DFT results

r²SCAN gives a S(P) center (site 1 of 3) in In₇N₂P₃As₂ [P1] (1 in 6) an a of 4.050 Å, a b-axis length of 6.949 Å, a c of 12.12 Å, a mean dopant-site bond length (CN = 4) of 2.605 Å and a relative change in volume per atom of 0.919 %.